hexagonal close-packed Ru (10-10), 11.6 Å film
functional: EAM (force field)
surface formation energy: 2.9 J/m²

Sr6MgCdIr2O12 (R32)
functional: hybrid DFT (HSE06)
largest atomic spin magnetic moment: 0.463 μ_B